Computed values

| compound | space group | system | theory | remark | result |
|---|---|---|---|---|---|
| wurtzite zinc monoxide | P6₃mc | Ni substitutional on Zn, charge 0, spin 1, about Cs symmetry, nucleus: O with 1 Ni at 1.97 Å and 3 Zn at 1.97 to 1.98 Å, 1.97 Å from the atom with the most spin | r²SCAN on HSE06 geometries | - | quadrupole coupling eQVzz/h of ¹⁷O -0.50 MHz; net spin on the atom (in its Voronoi cell) 0.069 electrons |
| amorphous InGaZnO₄ | - | O atom (bonded to 2 In and 2 Ga; 2.78 Å from the defect) at an O vacancy (charge +2; the missing O was bonded to 2 In and 2 Ga; nearest metals In at 2.2 Å, Ga at 2.3 Å, Ga at 2.4 Å, In at 2.7 Å and Ga at 3.3 Å) | LAK on r²SCAN geometries | such values missed their lab check; a learned potential made the glass | quadrupole coupling C_Q of ¹⁷O -3.19 MHz |
| p(2×2) asymmetric-dimer phase of clean Si₀.₅Ge₀.₅(100) | - | N atom (bonded to 2 C and Si) of intact adsorbed SiMe2(NMe2)2, at a coverage of 0.82/nm² | PBEsol ΔSCF on r²SCAN+rVV10 geometries | its lab check passed, but had no case like this; one random arrangement of the alloy; at best metastable, as a reacted form is lower | core-level N 1s binding energy (from the vacuum level of the adsorbate-free surface, calibrated to one measured line) 404.58 eV |
| cubic yttrium(III) oxide | Ia3̄ | Ni substitutional on Y, charge -1, spin 1, on the Y site with 6 O at a mean 2.28 Å, about S6 symmetry, nucleus: Ni with 6 O at 2.24 Å, part of the defect and with the most spin | hybrid DFT (HSE06) | - | net spin on the atom (in its Voronoi cell) 1.774 electrons; net s spin on the atom (in its PAW sphere) 0.004 electrons; net d spin on the atom (in its PAW sphere) 1.753 electrons |
| amorphous Ga-Zn oxide (Ga:Zn = 5:1) | - | O atom (bonded to 3 Ga; 3.10 Å from the defect) at an O vacancy (charge +2; the missing O was bonded to 4 Ga; nearest metals Ga at 2.0 Å, Ga at 2.1 Å, Ga at 2.3 Å, Ga at 2.4 Å and Ga at 3.6 Å) | HSE06 on r²SCAN geometries | such values missed their lab check; a learned potential made the glass | quadrupole coupling C_Q of ¹⁷O 5.21 MHz |
| amorphous In-Ga oxide (In:Ga = 2:1) | - | Ga atom (bonded to 4 O; 3.48 Å from the defect) at interstitial H (charge -1; as H on metal; nearest metals Ga at 1.6 Å, In at 2.5 Å, In at 2.8 Å, In at 3.0 Å and Ga at 3.2 Å) | HSE06 on r²SCAN geometries | such values missed their lab check; a learned potential made the glass; usually not the lowest form at this charge | quadrupole coupling C_Q of ⁷¹Ga -21.8 MHz |
| rearranged form of amorphous Al2O3 with OH, then modified (added HCl: 5.4 per nm²) | - | recoil ejection of AlCl3 from the surface, kick along the outward normal to the group AlCl3 as a whole, which has 1 Al-O bond to the surface and whose Al lies 1.57 Å below the highest atom, 1.11 nm² cell at 0 K, one trajectory after a recoil of 5.273 eV | r²SCAN molecular dynamics | may be off, as the trajectory didn't conserve energy well; a learned potential made the glass | force pulling the AlCl3 back (at 19.3 fs) 2.95 eV/Å; force pulling the AlCl3 back (at 41.8 fs) 3.14 eV/Å; force pulling the AlCl3 back (at 73.3 fs) 2.98 eV/Å; force pulling the AlCl3 back (at 158.8 fs) 0.10 eV/Å; force pulling the AlCl3 back (at 337.3 fs) -0.20 eV/Å; force pulling the AlCl3 back (at 464.8 fs) -0.20 eV/Å |
| N₃Nb₄ | I4/mmm | interstitial Mg diffusion | RPBE on r²SCAN geometries | not checked against measurements | migration barrier (within the (001) plane) 2.36 eV; migration barrier (in all three dimensions) 2.91 eV; solution energy at the highest saddle (against bulk Mg) 8.99 eV |
| hafnium zirconate (HfZrO₄) | Pc | S substitutional on O, polar orthorhombic phase, Hf and Zr in alternate (001) planes, charge -1, spin 1/2, on the O site with 1 Hf and 2 Zr at a mean 2.11 Å, about C1 symmetry, nucleus: Zr with 7 O at 2.09 to 2.22 Å, 3.19 Å from the atom with the most spin | PBEsol on HSE06 geometries | hardly checked against measurements for such a metal; the orbital term is left out, and may be large; the isotropic part lacks core polarization | axial ⁹¹Zr hyperfine coupling b (A∥ = a + 2b) -6.42 MHz |
| hafnium dioxide (HfO₂) | Pca2₁ | C substitutional on O adjacent to a La substitutional on Hf, lowest formation energy configuration for each q | hybrid DFT (HSE06) | not checked against measurements | change in formation energy at a hydrostatic volume change of -1.5% (charge -1, Fermi level at the valence band top) 356 meV; change in formation energy at a hydrostatic volume change of +1.5% (charge -1, Fermi level at the valence band top) -338 meV; change in formation energy at -2% biaxial strain in the (001) plane (charge -1, Fermi level at the valence band top) 410 meV; change in formation energy at +2% biaxial strain in the (001) plane (charge -1, Fermi level at the valence band top) -385 meV; change in formation energy at -1% strain under uniaxial stress along [100] (charge -1, Fermi level at the valence band top) 101 meV; change in formation energy at +1% strain under uniaxial stress along [100] (charge -1, Fermi level at the valence band top) -95 meV |
| the reaction Rh(CH2CHCHCH2)(Cp)* + O* → Rh(CH2CHCCH2)(Cp)* + OH* on Rh(211) precovered with 7.9 O per nm² | - | 1.78 nm² cell | harmonic transition-state theory on rev-vdW-DF2 | this method missed its lab check on clean surfaces' barriers; the layer rearranges into a higher form than its reference, and a lower one may exist; the barrier may be too high, as the path starts above the reactants' lowest state; may be too fast, as any rise to the separated fragments isn't counted | log10 of the forward rate constant in s⁻¹ (200 °C, per site at unit coverages) -1.8; log10 of the forward rate constant in s⁻¹ (300 °C, per site at unit coverages) 0.9; log10 of the forward rate constant in s⁻¹ (400 °C, per site at unit coverages) 2.7 |
| beryllium monoxide (BeO) | P6₃mc | (0001) surface plane, wurtzite structure, 21.9 Å slab, relaxed in the 1×1 cell, cut between atomic planes 1.65 Å apart, with Be outermost on one side and O on the other, on the side cut with O outermost, for the O atom 2.12 Å below the outermost atom | DFT (r2SCAN) | may depend on the slab's thickness | outward displacement from the bulk site -0.01 Å; lateral displacement from the bulk site 0.00 Å; Bader charge -1.67 e; shortest O-Be distance 1.621 Å; atomic magnetic moment 0.07 μB |
| gaseous Al(MeCp)Me2 | - | name: dimethyl(methylcyclopentadienyl)aluminium | binary-encounter-Bethe (BEB) theory on G0W0 levels//ωB97X-D3(BJ) | not checked against measurements | total electron-impact ionization cross section at 70 eV 24.9 Å²; total electron-impact ionization cross section at 100 eV 23.8 Å²; total electron-impact ionization cross section at 200 eV 18.4 Å²; total electron-impact ionization cross section at 500 eV 10.6 Å²; total electron-impact ionization cross section at 1000 eV 6.37 Å² |
| shorted Hf₀.₅Zr₀.₅O₂ FeCAP (Pca21 phase, (001) orientation) with CoAl(110) on both sides | - | 8 cation planes thick, ordered alloy, CsCl-type CoAl strained to fit the film, abrupt single-domain model, polarization counted from cubic fluorite, polarized from bottom to top, with one O vacancy in the outermost layer at the top interface, one per 79 Å², neutral cell | RPBE on r²SCAN+rVV10 geometries | not checked against measurements; the electrode is strained by up to 6.9%; the defect may be spread over several sites | vacancy formation energy (relative to O2 at 0 K, uncorrected) 3.64 eV |
| vacuum-separated Hf₀.₅Zr₀.₅O₂ (111) slab containing 6 cation layers and constructed from the monoclinic structure (space group P21/c) | - | plane-by-plane Hf–Zr alternation, no passivation, La_Hf ×2 and V_O ×1 per 49 Å², dopants in the outermost cation plane | one-shot HSE06 on r²SCAN+rVV10 orbitals and geometries | not checked against measurements | solution energy (taking up hexagonal La2O3 and giving off monoclinic HfO2) -0.838 eV per La |
| wurtzite aluminium nitride | - | Li substitutional on Al adjacent to an Y substitutional on Al, charge -1, spin 1/2, about Cs symmetry, nucleus: N with 3 Al at 1.82 to 1.84 Å and 1 Li at 1.95 Å, 3.08 Å from the atom with the most spin, mean of 2 alike | hybrid DFT (HSE06) | - | isotropic ¹⁴N hyperfine coupling a 5.53 MHz; axial ¹⁴N hyperfine coupling b (A∥ = a + 2b) 3.27 MHz; net spin on the atom (in its Voronoi cell) 0.061 electrons; net s spin on the atom (in its PAW sphere) 0.003 electrons; net p spin on the atom (in its PAW sphere) 0.044 electrons |
| amorphous Ga-Zn oxide (Ga:Zn = 1:5) | - | O atom (bonded to 4 Zn at 1.91 to 2.49 Å), defect-free, quenched sample 7 | LAK on r²SCAN geometries | such values missed their lab check; a learned potential made the glass | quadrupole coupling C_Q of ¹⁷O -4.31 MHz |
| amorphous In-Ga-Zn oxide (In:Ga:Zn = 2:1:2) | - | Ga atom (bonded to 4 O; 3.57 Å from the defect) at an O vacancy with one H 3.5 Å away (charge -1; as H on metal; the missing O was bonded to 1 In, 1 Ga and 1 Zn; the metals nearest to the vacant site are Zn at 1.7 Å, In at 1.9 Å, In at 2.4 Å, Zn at 3.3 Å and In at 3.4 Å) | DFT (r2SCAN) | not checked against measurements; a learned potential made the glass; it may ionize in a larger cell; metals trap two of the electrons, and in HSE06 such forms are almost never as stable as charge +1; without the cell's charged background, about 0.2 eV higher per unit of positive charge; with the core hole its sign may differ | initial-state Ga 1s binding-energy shift (relative to its element's mean in the defect-free film) -0.63 eV; initial-state Ga 1s binding-energy shift (relative to the same atom without the defect) -0.02 eV |
| freestanding graphene | - | recoil ejection of C from the surface, θ_kick = 25° (outward normal = 0°), random open azimuth, outermost C held to the surface by 3 C-C bonds, 3.91 nm² lateral cell, 0 K | r²SCAN molecular dynamics | this method missed its lab check on differences between elements' cohesive energies; from the kinematics of one elastic head-on hit from behind, so not a sputtering threshold | minimum He ion energy to give the threshold recoil 28.0 eV; minimum Ne ion energy to give the threshold recoil 22.4 eV; minimum Ar ion energy to give the threshold recoil 29.5 eV; minimum Kr ion energy to give the threshold recoil 47.9 eV; minimum Xe ion energy to give the threshold recoil 68.3 eV; minimum electron energy to give the threshold recoil 104 keV |
| monoclinic zirconium oxide | P2₁/c | Ga substitutional on Zr adjacent to a Ta substitutional on Zr, charge 0, atom: Ta with 7 O at 1.94 to 2.28 Å, part of the defect | HSE06 ΔSCF on r²SCAN geometries | such values missed their lab check, which had only other elements; the frozen core may make Ta's shifts 10 to 20% too large | core-level Ta 4f binding-energy shift (relative to Ta on Zr's site at charge +1) -0.39 eV |
| amorphous In-Ga-Zn oxide (In:Ga:Zn = 1:3:2) | - | Zn atom (bonded to 4 O and 1 H; to 4 O without the defect; 1.67 Å from the defect) at an O vacancy holding one H (charge +1; as H on metal; the missing O was bonded to 2 Ga and 2 Zn; nearest metals Zn at 1.7 Å, Ga at 1.9 Å, Ga at 2.3 Å, Zn at 2.4 Å and Ga at 3.4 Å) | HSE06 on r²SCAN geometries | such values missed their lab check; a learned potential made the glass | quadrupole coupling C_Q of ⁶⁷Zn -15.7 MHz |
| amorphous oxide of In and Zn in the atomic ratio 2:1 | - | O atom (bonded to 2 In and 1 Zn; 3.71 Å from the defect) at an O vacancy (charge 0; the missing O was bonded to 1 In and 3 Zn; nearest metals Zn at 1.9 Å, In at 2.2 Å, Zn at 2.3 Å, Zn at 2.3 Å and In at 3.3 Å) | DFT (r2SCAN) | such values missed their lab check; a learned potential made the glass; includes a lasting rearrangement of the glass | quadrupole coupling C_Q of ¹⁷O 4.40 MHz; field-gradient asymmetry η 0.70 |
| OH-terminated α-cristobalite SiO₂(101) with 4.9 single Si-OH groups per nm² | - | band of the bend of OH bonded to Al and Si (one mode per cell) at the reacting site after the step O-SiMe3* + Al2Me6 → O-Al2Me5* + SiMe4 (earlier: SiMe3(NMe2) binds at O-H and loses NMe2 as HNMe2), cell area 1.6 nm² | rev-vdW-DF2 | not checked against measurements; the product may have lower forms | infrared intensity (per cell, field normal to the surface) 14 km/mol |
| Ag(111) (clean surface) | - | ordered monolayer of the phosphonic acid C8H19O3P (R-PO(OH)2 → RPO3* + H2, R = octyl), 3.47 molecules/nm², 1 per cell | r²SCAN+rVV10 on rev-vdW-DF2 geometries | not checked against measurements | reaction energy per molecule (from the uncoated surface and the gas, negative if favourable) -0.79 eV; work function of the uncoated surface 4.51 eV |